First-principles data

When monoclinic Sc<sub>3</sub>Te<sub>2</sub>S<sub>2</sub> (space group C2/m, monoclinic) is calculated with r²SCAN, the formation energy per atom is -1.79 eV atom⁻¹.

We ran r²SCAN on monoclinic Y<sub>11</sub>Ta<sub>5</sub>O<sub>28</sub> (space group C2/m, monoclinic) and found that its formation energy per atom is -3.62 eV atom⁻¹.

When hexagonal Nb<sub>3</sub>Te<sub>4</sub> (space group P6<sub>3</sub>/m, hexagonal) is calculated with DFT-LDA, the formation energy per atom is -0.50 eV atom⁻¹.

We ran r2SCAN+rVV10 on tetragonal SrHg<sub>2</sub>In<sub>2</sub> (space group I4/mmm, tetragonal) and found that its formation energy per atom is -0.44 eV atom⁻¹.